The etch step (*N)2SiF2 + COF2(g) → (*N)SiF3 + *N(COF) (COF2 breaking the Si-N back bond; once the site has reacted with 1 HF; the site also has a dative bond to *NH2) on β-Si3N4(0001) with NH2 and NH coverages of 6.0 and 6.0 nm⁻² (1.50 nm² cell) was studied in r2SCAN+rVV10 (remark: charges from the smooth valence density), where its total Bader charge of the gas-derived atoms at the transition state equals -0.47 e and its total Bader charge Q of the gas-derived atoms in the adsorbed-product structure equals -0.64 e.
The etch step HBr(g) → Br (on 1 Zr) + H (on 1 O) (HBr splitting its H-Br bond, starting over Zr and O) on fluorinated monoclinic ZrO2(-111), with 18.0 F per nm² (1.33 nm² cell) was studied in r2SCAN+rVV10 (remark: the surface is metastable, as it has a lower form; charges from the smooth valence density), where its total Bader charge of the gas-derived atoms at the transition state equals 0.13 e.
The etch step (*O)2SiCl2 + HF(g) → (*O)SiCl2F + *OH (HF breaking the Si-O back bond; once the site has reacted with 1 HCl) on single-silanol-terminated (101) surface of α-cristobalite SiO2 with a hydroxyl density of 4.9 nm⁻² (1.63 nm² cell) was studied in r2SCAN+rVV10 (remark: charges from the smooth valence density), where its total Bader charge of the gas-derived atoms at the transition state equals -0.10 e and its total Bader charge Q of the gas-derived atoms in the adsorbed-product structure equals -0.16 e.
The etch step *NH + HF(g) → F (on 1 H) + *NH-H (HF splitting its H-F bond) on (10-10)-oriented GaN with one Ga–OH bond per surface Ga and one N–H bond per surface N (0.99 nm² cell) was studied in r2SCAN+rVV10 (remark: the path only exchanges a proton, and ends with the molecule whole; charges from the smooth valence density), where its total Bader charge of the gas-derived atoms at the transition state equals -0.04 e.
Within r2SCAN+rVV10, the etch step *AlCl + HCl(g) → *AlCl-Cl + H (on 1 N) (HCl splitting its H-Cl bond; once the site has reacted with 1 HCl) on bare AlN(10-10) (0.93 nm² cell) (remark: the saddle covers only a later part of the step; charges from the smooth valence density) is found to have a total Bader charge of the gas-derived atoms at the transition state of -0.42 e.
The etch step *ZnF + HF(g) → *ZnF-F + H (on 1 O) (HF splitting its H-F bond; once the site has reacted with 1 HF) on bare surface of noncrystalline InGaZnO4 (at a site with one Zn that starts bonded to F at 1.96, O at 1.96, O at 1.98 and O at 2.04 Å, 1.16 nm² cell) was studied in r2SCAN+rVV10 (remark: one patch of a glass that a learned potential made; the reference surface relaxed to a lower form; charges from the smooth valence density), where its total Bader charge Q of the gas-derived atoms in the adsorbed-product structure equals -0.08 e.
The etch step *AlF3 + HF(g) → *AlF3-F + H (on 1 O) (HF splitting its H-F bond) on fluorinated α-Al2O3(0001), with 15.3 bridging F per nm² (1.37 nm² cell) was studied in r2SCAN+rVV10 (remark: charges from the smooth valence density), where its total Bader charge of the gas-derived atoms at the transition state equals -0.13 e.
The etch step HBr(g) → Br (on 1 Ge) + H (on 1 O) (HBr splitting its H-Br bond, starting over Ge and O) on bare rutile GeO2(110) slab (1.07 nm² cell) was studied in r2SCAN+rVV10 (remark: sensitive to the slab's thickness; charges from the smooth valence density), where its total Bader charge Q of the gas-derived atoms in the adsorbed-product structure equals 0.21 e.
Within r2SCAN+rVV10, the etch step *InF2 + HF(g) → *InF2-F + H (on 1 O) (HF splitting its H-F bond) on fluorinated bixbyite In2O3(111), with 3.4 bridging F per nm² (1.78 nm² cell) (remark: charges from the smooth valence density) is found to have a total Bader charge Q of the gas-derived atoms in the adsorbed-product structure of -0.04 e.
The reaction AsH3(g) → AsH2* + H* (dissociative adsorption; AsH2 goes to the In atom and H to the P atom) at two top atoms that surface each other across a trough (bare In and bare P) on clean InP(110) (1.47 nm² cell) was studied in r2SCAN+rVV10 (remark: charges from the smooth valence density), where its total Bader charge of the atoms that came from the gas (at the transition state) equals -0.08 e and its total Bader charge of the atoms that came from the gas (with the products adsorbed) equals -0.70 e.
Within r2SCAN+rVV10, the etch step (*C)3Si(OH) + HCl(g) → (*C)2SiCl(OH) + *CH (HCl breaking the Si-C back bond) on 4H-SiC(0001) with one OH bonded to every surface silicon atom (0.98 nm² cell) (remark: on the hexagonally stacked one of this polytype's two terraces; charges from the smooth valence density) is found to have a total Bader charge Q of the gas-derived atoms in the adsorbed-product structure of -0.85 e.